crystal; system; theory; remark; result
La substituting for Ba at the 180° domain wall on (100) in tetragonal BaTiO3; strained to match SrTiO3 in a and b, defect carrying charge +1 at (0, 0, 0) in units of the non-polar parent's lattice vectors, sheet density of one defect per 65 Å² of wall; LDA on r2SCAN+rVV10 geometries; "not checked against measurements; the defect partly reverses its neighbours; uncorrected for its images' field, which can attract the wall"; "binding energy to the wall (positive if they attract) 0.000 eV; size of its energy difference between the two domains 0.000 eV"
Cr in place of Al at the 180° domain wall on (10-10) in wurtzite AlN; the zigzag inversion boundary IDB*, charge 0, one defect per 93 Å² of wall; r2SCAN on r2SCAN+rVV10 geometries; not checked against measurements; "binding energy to the wall (positive if they attract) 0.233 eV; size of its energy difference between the two domains 0.000 eV"
Ta in place of Al at the 180° domain wall on (21-30) in wurtzite AlN; an IDB* with a kink every 2½ cells, whose step moves those kinks, charge +2, one defect per 82 Å² of wall; LDA on r2SCAN+rVV10 geometries; "not checked against measurements; uncorrected for its images' field, which can attract the wall"; "binding energy to the wall (positive if they attract) 0.105 eV; size of its energy difference between the two domains 0.000 eV"
Hf in place of Al at the 180° domain wall on (10-10) in wurtzite AlN; the zigzag inversion boundary IDB*, at -2% biaxial strain across the polar axis, charge +1, one defect per 92 Å² of wall; LDA on r2SCAN+rVV10 geometries; "not checked against measurements; uncorrected for its images' field, which can attract the wall"; "binding energy to the wall (positive if they attract) 0.020 eV; size of its energy difference between the two domains 0.000 eV"
Zr in place of Hf at the 180° domain wall on (010) in polar orthorhombic (Pca21) HfO2; with the tetragonal pattern kept and the polar layers in register, at +1% biaxial strain across the polar axis, charge 0, defect at (0, 0, 0) of the non-polar parent's cell, one defect per 53 Å² of wall; r2SCAN on r2SCAN+rVV10 geometries; not checked against measurements; "binding energy to the wall (positive if they attract) 0.023 eV; size of its energy difference between the two domains 0.001 eV"
N_O at the 180° domain wall on (010) in polar orthorhombic HfO2 (space group Pca2_1); with the tetragonal pattern reversed and the polar layers in register, which is locally Pbca, at +1% biaxial strain across the polar axis, charge -1, defect at (0.25, 0.25, 0.25) of the non-polar parent's cell, 4-fold O site, one defect per 53 Å² of wall; r2SCAN+rVV10; "not checked against measurements; uncorrected for its images' field, which can attract the wall"; "binding energy to the wall (positive if they attract) 0.016 eV; size of its energy difference between the two domains 0.000 eV"
wurtzite AlN with Mg on an Al site and O on an N site, paired, at the 180° domain wall on (10-10); IDB* inversion domain boundary, zigzag, net defect charge 0e, x, y, z = (0.333, 0.667, 0) and (0.333, 0.667, -0.5) in the nonpolar parent phase, one defect in every 93 Å² of boundary; r2SCAN+rVV10; not checked against measurements; "binding energy to the wall (positive if they attract) -0.029 eV; size of its energy difference between the two domains 0.510 eV"
a proton bound to O at the 180° domain wall on (100) in polar orthorhombic (Pca21) Hf0.5Zr0.5O2; with the tetragonal pattern reversed and the polar layers in register, cations ordered in planes that alternate along c, charge +1, defect at (0.25, 0.75, 0.25) of the non-polar parent's cell, 3-fold O site, one defect per 51 Å² of wall; PBEsol on r2SCAN+rVV10 geometries; "not checked against measurements; uncorrected for its images' field, which can attract the wall"; "binding energy to the wall (positive if they attract) 0.335 eV; size of its energy difference between the two domains 0.004 eV"
substitutional Y on the Hf site with a paired O vacancy at the 180° domain boundary on the (100) plane in polar Pca2₁ HfO2; with the tetragonal pattern reversed and the polar layers in register, charge +1, defect at (0, 0, 0) and (0.25, -0.25, -0.25) of the non-polar parent's cell, 3-fold O site, one defect per 51 Å² of wall; PBEsol on r2SCAN+rVV10 geometries; "not checked against measurements; the defect changes its form as the wall passes; a layer can be half reversed, so the wall's places are only nominal; the wall slides freely from some places; the wall is held partway through a step, so it depends on the defects' spacing; uncorrected for its images' field, which can attract the wall"; binding energy to the wall (positive if they attract) 0.924 eV
Hf_Ga substitutional defect at the 180° DW on (21-30) in wz-GaN; an IDB* broken by a kink at every 2.5 cells, which steps forward by shifting these kinks along, carrying one defect of charge +1 on every 87 Å² of wall; r2SCAN+rVV10; "not checked against measurements; uncorrected for its images' field, which can attract the wall"; "binding energy to the wall (positive if they attract) 0.123 eV; size of its energy difference between the two domains 0.000 eV"
V_O at the 180° (010) domain wall in orthorhombic Pca2_1 HfO2; same tetragonal distortion in both domains, no polar-layer offset, q = 0, defect at nonpolar parent coordinates (0.25, 0.25, 0.25), 4-coordinate O site, 53 Å² of DW per defect; r2SCAN on r2SCAN+rVV10 geometries; not checked against measurements; "binding energy to the wall (positive if they attract) -0.002 eV; size of its energy difference between the two domains 0.000 eV"
substitutional Y on the Hf site with a paired O vacancy at the 180° domain boundary on the (010) plane in polar Pca2₁ Hf0.5Zr0.5O2; with the tetragonal pattern reversed and the polar layers in register, which is locally Pbca, cations ordered in planes that alternate along c, charge +1, defect at (0, 0, 0) and (0.25, -0.25, -0.25) of the non-polar parent's cell, 3-fold O site, one defect per 53 Å² of wall; HSE06 on r2SCAN+rVV10 geometries; "not checked against measurements; the defect partly reverses its neighbours; the defect changes its form as the wall passes; a layer can be half reversed, so the wall's places are only nominal; the defect's form is only metastable; uncorrected for its images' field, which can attract the wall"; binding energy to the wall (positive if they attract) -0.059 eV
Yb_Al substitutional defect at the 180° DW on (11-20) in wz-AlN; wall: armchair IDB, defect charge: 0, wall area per defect: 107 Å²; LDA on r2SCAN+rVV10 geometries; not checked against measurements; "binding energy to the wall (positive if they attract) 0.023 eV; size of its energy difference between the two domains 0.000 eV"
N vacancy at the 180° domain wall on (10-10) in wurtzite AlN; zigzag IDB* model, biaxial basal strain Δa/a = +2%, one defect (q = +1) in each 93 Å² of wall; r2SCAN on r2SCAN+rVV10 geometries; "not checked against measurements; uncorrected for its images' field, which can attract the wall"; "binding energy to the wall (positive if they attract) 0.186 eV; size of its energy difference between the two domains 0.000 eV"
Y_Al substitutional defect at the 180° DW on (21-30) in wz-AlN; an IDB* broken by a kink at every 2.5 cells, which steps forward by shifting these kinks along, carrying one defect of charge 0 on every 82 Å² of wall; PBEsol on r2SCAN+rVV10 geometries; not checked against measurements; "binding energy to the wall (positive if they attract) 0.088 eV; size of its energy difference between the two domains 0.000 eV"
V_O at the 180° (010) domain wall in orthorhombic Pca2_1 Hf0.5Zr0.5O2; with the tetragonal pattern kept and the polar layers in register, cations ordered in planes that alternate along c, at +1% biaxial strain across the polar axis, charge 0, defect at (0.25, 0.75, 0.25) of the non-polar parent's cell, 3-fold O site, one defect per 53 Å² of wall; LDA on r2SCAN+rVV10 geometries; not checked against measurements; "binding energy to the wall (positive if they attract) 0.051 eV; size of its energy difference between the two domains 0.009 eV"